Computed values

| crystal | space group | theory | mean As-site bond distance (CN = 6) [angstrom] |
|---|---|---|---|
| Bi₃AsS₃Te₃ | Pm | r2SCAN+rVV10 | 2.773 |
| arsenious sulfide (As₂S₃) | P2₁/m | DFT-PBEsol | 2.588 |